Simulation summary

DFT-PBEsol gives YbCu$_{4}$Cd (space group F$\bar{4}$3m) (remark: doubtful: the average over energy may be far from the value at the Fermi level itself, and can even change the other way) a mean density of states in a window of roughly ±0.4 eV centred on E$_{F}$ of 1.953 states/eV per atom.